Simulation summary

| Compound | Space group | System | Theory | Remark | Result |
|---|---|---|---|---|---|
| α-Li₃BO₃ | - | Be substituting for B | r²SCAN with HSE06 band edges | further charges may be stable | no. of unpaired electrons for defect charge 0 1; no. of unpaired electrons for defect charge -1 0.00 |
| Li₄Ca₂MgSi₂N₆ | C2/m, no. 12 | C substituting for N, Wyck. 4i, x/a = 0.38, y/b = 0, z/c = 0.69 | r²SCAN with HSE06 band edges | - | no. of unpaired electrons for defect charge +1 2; no. of unpaired electrons for defect charge 0 1; no. of unpaired electrons for defect charge -1 0.00 |
| Si₂(CN₂)N₂ | Aea2, no. 41 | vacancy on the Si sublattice | r²SCAN with HSE06 band edges | - | no. of unpaired electrons for defect charge +2 0.00; no. of unpaired electrons for defect charge +1 1; no. of unpaired electrons for defect charge 0 0.00; no. of unpaired electrons for defect charge -2 0.00; no. of unpaired electrons for defect charge -3 1; no. of unpaired electrons for defect charge -4 0.00 |
| AgCuCdSiSe4 | I-4 | Si vacancy | r²SCAN with HSE06 band edges | further charges may be stable | no. of unpaired electrons for defect charge +2 0.00; no. of unpaired electrons for defect charge -1 1 |